SnHfS3Se (P3m1), +2.4% axial strain along [1-100] at fixed cross-section by optB88-vdW -> computed band gap E_g 0.49 eV
TiZrSiGe (Pm) by r2SCAN -> electronic density of states near the Fermi level (within about 0.4 eV) 0.369 states/eV per atom
SnGeSb4Te8 (P2/m), [100] axis strained uniaxially by +0.75% by HSE06@PBE -> computed lowest direct band-gap energy E_dir 0.332 eV
alpha-aluminium phosphate, at 15 gigapascals by PBEsol -> ΔV/V_0 -23.90 %
Mg2SSe (P3m1), +2% uniaxial strain along [0001], other dimensions held by PBE0@PBE -> computed lowest direct band-gap energy E_dir 4.362 eV
GeCo (Pm-3m), collinear AFM, moments changing sign from one (111) plane to the next by PBE -> theoretical density 8.795 g/cm^3, mean nearest-neighbor separation 2.527 angstrom; vs observed: GeCo (Ni3Sn4 type, C2/m): density 8.24 g/cm³ (pycnometric)
Sn3ZrTe8 (P-3m1) by rVV10 -> electronic density of states near the Fermi level (within about 0.4 eV) 0.604 states/eV per atom
Cu2SbBr (R-3m) by r2SCAN -> electronic density of states near the Fermi level (within about 0.2 eV) 0.319 states/eV per atom, average v_F 7.232 10⁵ m/s